Formula  Case  Functional  Remark  Ground-state Bader charge of O [e]
α-cristobalite SiO2(101) surface with 4.9 single silanol groups per nm²  O atom (in C4H12NO3Si; bonded to H and O; accepting 2 H bonds from O, donating an H bond to O) of the adsorbed product of the step O-SiMe2(NMe2)* + O3 → O-SiMe2(NMeCH2-OOOH)* (earlier: SiMe2(NMe2)2 binds at O-H and loses NMe2 as HNMe2), adsorption density 0.61 nm⁻²  r2SCAN on r2SCAN+rVV10 geometries  the product may have lower forms  -0.66